Calculated properties

the reaction WOCl2* → WOCl* + Cl* on W(110) | rev-vdW-DF2 | TS W···Cl distance (bond cleavage): 2.79 Å | abs(ν_imag) at the TS, rigid slab: 80 cm^-1 | net atomic Bader charges summed over the adsorbate in the transition state: -1.06 e | zero-point energy contribution to the forward activation barrier: -0.01 eV
WCl5* → WCl4* + Cl* on the Si-terminated tetragonal WSi2(112) surface | rev-vdW-DF2 (remark: a reactant or product has no intact minimum; further bonds break past the saddle) | TS W···Cl distance (bond cleavage): 3.26 Å | abs(ν_imag) at the TS, rigid slab: 54 cm^-1 | net atomic Bader charges summed over the adsorbate in the transition state: -1.72 e | zero-point energy contribution to the forward activation barrier: -0.01 eV